First-principles data

| formula | symmetry | system | functional | remark | result |
|---|---|---|---|---|---|
| AlH3(N(CH3)3) adsorbed on Al-terminated RuAl(100) precovered with 1.9 dmbd per nm² | - | 1.61 nm² cell, dmbd: 2,3-dimethylbutadiene | r²SCAN+rVV10//rev-vdW-DF2 | the same calculation in rev-vdW-DF2 missed its lab check on clean surfaces; the clean surface's cell may differ in width | change in adsorption energy from the clean surface (positive if weaker) 0.10 eV |
| bare C54-phase TiSi2(001) | - | Cl atom (bonded to P; one of 3 alike) of intact adsorbed PCl3, adsorption density 0.64 nm⁻² | PBEsol ΔSCF on r²SCAN+rVV10 geometries | not checked against measurements; the thin slab distorts; the surface is metastable, as it has a lower form; at best metastable, as a reacted form is lower | core-level Cl 2p3/2 binding-energy shift (relative to Cl bonded to P in gaseous PCl3, after adding the adsorbate-free surface's work function) -3.29 eV |
| Cl adsorbed on clean ZrN(100), coverage 2.4 nm⁻² | - | reaction HCl(g) → Cl(surface) + 1/2 H2(g), surface unit cell of 0.84 nm² | rev-vdW-DF2//r²SCAN+rVV10 | not checked against measurements | mean reaction energy (from zero up to this coverage) -2.20 eV |
| hydroxylated (101) face of α-cristobalite SiO2 with 4.9 OH nm⁻² present as single silanols | - | band of the umbrella of CH3 bonded to Si (3 modes per cell) at the reacting site before the step O-SiMe3* + BCl3 → O-BCl2* + SiMe3Cl (earlier: SiMe3(NMe2) binds at O-H and loses NMe2 as HNMe2), 1.6 nm² supercell | rev-vdW-DF2 | not checked against measurements | infrared intensity (per cell, field normal to the surface) 17 km/mol |
| (In, F) co-substituted perovskite SrZrO3 (1 In on Zr sites and 1 F on O sites per 8 formula units) | - | lowest-energy config. found, stress σ = 0, s.g. P1 | r²SCAN+rVV10 | not checked against measurements | share of O in the valence band edge 0.87; share of In in the valence band edge 0.09; share of Zr in the conduction band edge 0.87; share of Sr in the conduction band edge 0.07; share of O in the conduction band edge 0.06 |
| the reaction Zr(N(CH3)2)4* + H* → Zr(N(CH3)2)3* + HN(CH3)2* on Al-terminated D023-ZrAl3(110) | - | - | r²SCAN+rVV10//rev-vdW-DF2 | this method puts whole depositions too far uphill | reaction energy (each species adsorbed separately) -0.53 eV |
| amorphous In-Ga-Zn oxide (In:Ga:Zn = 2:1:3) | - | O atom (neighbours Zn at 1.83 Å (which has 3 O), Zn at 1.96 Å (4 O), Zn at 2.02 Å (4 O), In at 2.40 Å (6 O); 2.82 Å from the defect) at an O vacancy (charge +2; the missing O was bonded to 1 Ga and 3 Zn; nearest metals Zn at 2.2 Å, Ga at 2.2 Å, Zn at 2.2 Å, Zn at 2.6 Å and Ga at 3.2 Å), 1 eV broadening, energy scale calibrated to ZnO's measured peak | LAK with a full core hole on r²SCAN geometries | such values missed their lab check; a learned potential made the glass; includes a lasting rearrangement of the glass | peak energy of the O K-edge absorption (5th of 6 peaks) 543.8 eV; peak energy of the O K-edge absorption (6th of 6 peaks) 546.1 eV |
| the aqueous cleavage of the Si-N bond of SiCl(OH)2-NHSiH3 (a cluster model of nitride with leftover Cl) by H2PO4⁻ | - | 3 further explicit waters, etchant at 1 mol/L, associative path | ωB97M-V/SMD//B3LYP-D4 | this method missed its lab check; the change with temperature is unreliable; ωB97M-V's Si-N barriers are far below those from measured etch rates | Gibbs energy barrier at 80 °C (largest rise from the reactants or any minimum reached first) 41.1 kJ/mol; log10 of the Eyring rate per bond in s⁻¹ (80 °C, 1 mol/L of etchant) 6.8; Gibbs energy barrier at 160 °C (largest rise from the reactants or any minimum reached first) 58.4 kJ/mol; log10 of the Eyring rate per bond in s⁻¹ (160 °C, 1 mol/L of etchant) 5.9 |
| monoclinic YAl3N4 | No. 8 | Sr substituting for Y (SrY), alloy with ordered site occupancies | r²SCAN with HSE06 band edges + a polaron self-interaction correction | this method missed its lab check on levels | zero phonon line (electron capture at charge 0) 2.53 eV; relaxation energy (electron capture at charge 0) 0.70 eV; mean phonon energy (electron capture at charge 0) 65 meV; lower bound on the Huang Rhys factor (electron capture at charge 0) 10.6; classical barrier to nonradiative capture (electron capture at charge 0) 1.20 eV; emission width at 300 K (electron capture at charge 0) 0.54 eV |
| orthorhombic hafnium disilicide | No. 63 | freestanding 0.47-nm-diameter nanowire oriented along the [100] direction, 4 atoms per unit cell, composition HfSi3, T = 300 K, transport along the wire axis | DFT-r2SCAN | not checked against measurements; magnetic here, unlike the bulk, perhaps spuriously | ballistic conductance 2.00 G₀; ballistic conductance per cross-sectional area 0.876 ×10¹⁵ S/m²; ratio to the bulk's ballistic conductance per area 2.40; ratio to the bulk's conductivity (at the same constant relaxation time) 3.01; share of the ballistic conductance in the majority spin channel 50 % |
| O vacancy near the o-HfO2(100)/a-SiO2 interface | - | site bonded to 2 Hf and 1 Si, 0.3 Å on the orthorhombic HfO2 side of interface 1 | DFT-r2SCAN | one site in one model; shallow levels aren't counted | stable charge with the Fermi level at the VBM of orthorhombic HfO2 2 e; stable charge with the Fermi level at the CBM of orthorhombic HfO2 -2 e |
| interstitial carbon close to the interface of nitridated SiO2 on the polar faces of 4H-SiC | - | 0.6 Å into the amorphous SiO2 from interface 2, the C face, (000-1), of 4H-SiC against nitrided SiO2, bonded to 2 C at charge +2, bonded to 1 C + 3 Si at charge -2 | DFT-HSE06 | one site in one model; the defect moves or rebonds away from this site | net spin moment (charge state +1) 1 μB; length of the C atom's shortest bond, to Si (charge state +1) 1.839 Å; intrinsic atomic orbital (IAO) charge of the C atom (charge state +1) -0.82 e; largest Hirshfeld spin of one atom, on C (charge state +1) 0.61 μB |
| interstitial oxygen in amorphous indium gallium zinc oxide (In:Ga:Zn = 2:3:1) | - | where the defect of charge 0 is a peroxide species, first O coordinated to Ga at 2.09 Å and In at 2.26 and 2.42 Å, second to In at 2.18 and 2.28 Å | HSE06 (relaxed in HSE06) | a learned potential made the glass; not checked against measurements, and a related check on crystals missed; the RPA puts such levels lower in energy; one site in one model; includes a lasting rearrangement of the glass | transition level below conduction band (0/-2) 1.26 eV |
| hydroxylated monoclinic HfO2(-111) slab carrying 2.3 bridging and 2.3 terminal OH groups per square nanometer | - | band of the bend of OH bonded to two Hf (the 3rd highest in wavenumber of 3 such; one mode per cell) at the reacting site after the step O-H* + HfBr4 → O-HfBr3* + HBr, 1.3 nm² supercell | r²SCAN+rVV10 | such values missed their lab check in r2SCAN+rVV10; the product may have lower forms | harmonic wavenumber 787 cm-1 |
| antimony(III) telluride | - | Te recoil, tetradymite structure, 6 bonded Sb neighbours, 140-atom simulation cell, 0 K, lattice from r2SCAN+rVV10, PKA velocity along [0.61 -1 0.39 -0.08], misaligned 37° from the nearest bond direction, straight-line closest approach 1.6 Å to the Te atom 4.0 Å downstream | r²SCAN molecular dynamics | - | farthest excursion of the struck atom (after a recoil of 20.6 eV) 4.16 Å |
| wurtzite AlN | P63mc | Zr on Al's site, charge -1, 2 unpaired electrons, no free-carrier scattering, 1e20 defects/cm³, averaged over directions | PBEsol (partly with r²SCAN force constants) + T-matrix and Boltzmann transport | the same calculation in r2SCAN missed its lab check on dopants that give free carriers; the defect's scattering is probably a little low; leaves out scattering by the defect's spin or reorientation; from a small supercell, whose images affect the defect strongly | reduction of the lattice thermal conductivity at 300 K 67 %; added thermal resistivity at 300 K 6.4 m K/kW |
| clean W(110) | - | surface W atom (bonded to 10 W, and to O of the adsorbate; 0.1 Å above the adsorbate-free surface's top heavy atom; one of 2 alike) beside intact adsorbed W(CO)6, adsorption density 0.88 nm⁻² | r²SCAN on r²SCAN+rVV10 geometries | partly dissociated, with a bond stretched by over 18%; at best metastable, as a reacted form is lower | Bader charge of W (ground state) 0.19 e; Bader charge of W (with the core hole, counting its charge) -0.35 e |
| Y- and V-codoped o-ZrO2 (Pca2₁), Y at 6.25% and V at 6.25% of the cation sublattice | - | fully relaxed (zero stress), one Zr28Y2V2O64 SQS realization, single ferroelectric domain, Voigt axes 1 ∥ long lattice vector and 3 ∥ P counted from fluorite | DFT-HSE06 | not checked against measurements; the polar phase is strongly distorted; uncertain, as one strain is very soft | piezoelectric constant d31 15.9 pm/V; piezoelectric constant d32 -21.4 pm/V; piezoelectric constant d15 -21.8 pm/V; piezoelectric constant d24 19.6 pm/V |
| non-crystalline In-Ga oxide of metal composition In:Ga = 2:1 | - | O atom (neighbours Ga at 1.94 Å (which has 4 O), In at 2.17 Å (5 O), In at 2.18 Å (6 O), In at 2.24 Å (6 O)), 1 eV broadening applied, energies calibrated with the experimental ZnO peak, for defect-free quenched realization 5 after reorganising to a lower-energy structure | r²SCAN with half a core hole | such values missed their lab check; a learned potential made the glass | onset of the O K-edge absorption (where the cross-section reaches 0.25 Mb) 532.15 eV; centroid of the O K-edge absorption (over 528 to 548 eV) 538.72 eV; peak energy of the O K-edge absorption (1st of 3 peaks) 533.9 eV; peak energy of the O K-edge absorption (2nd of 3 peaks) 539.7 eV; peak energy of the O K-edge absorption (3rd of 3 peaks) 545.1 eV |
| hydroxylated (0001) surface of α-Al2O3 at a bridging OH coverage of 15.3 nm⁻² | - | band of the bend of OH bonded to two Al (mixed with the bend of OH bonded to two Al and Ru; the lower in wavenumber of 2 such; one mode per cell) at the reacting site after the step O-H* + RuCp2 → O-Ru(C5H5)* + CpH, 1.4 nm² supercell | DFT-PBEsol | not checked against measurements; the product may have lower forms; less sure, as it couples to atoms that were held | infrared intensity (per cell, field normal to the surface) 2.5 km/mol |
| 6L WS2 with AbA-BcB-CaC-AbA-CaC-AbA stacking | - | anion positions in capital letters, lowest atomic plane first | DFT (LDA) | not checked against measurements | lattice constant (fixed at the lone layer's) 3.131 Å; electrostatic potential step (vacuum above minus below) -238.8 mV; out-of-plane 2D polarization (positive upward) -2.114 pC/m |
| (01-12) surface of α-AlF3 at its hexacoordinate site | - | reaction Al(acnac)2* + F* + Hacnac(g) → Al(acnac)3* + HF(g) (acnac = 4-iminopent-2-en-2-olate) at a top Al atom (originally bonded to 6 F), surface unit cell of 1.92 nm² | r²SCAN+rVV10 | not checked against measurements; a state may be metastable; crowded by its periodic images | reaction energy of the ligand's uptake 2.02 eV |
| gaseous VHEt3 | - | name: triethylhydridovanadium | ωB97X-D3(BJ) | - | Hirshfeld spin population on each ethyl ligand -0.01 |
| solid La(C11H21Si2)3 (C11H21Si2 has SMILES C[Si](C)(C)c1cc[c-]([Si](C)(C)C)c1) | - | molecular crystal, SG P21/c, 4 f.u./primitive cell, hypothetical packing modeled on the Y analog | r²SCAN-D4//rev-vdW-DF2 | the same calculation in rev-vdW-DF2 missed its lab check on differences between like compounds | static sublimation energy (no vibrations) 150.5 kJ/mol; sublimation enthalpy at 298 K (estimated as the static energy minus 2RT) 145.5 kJ/mol; D4 dispersion part of the static sublimation energy 120.0 kJ/mol |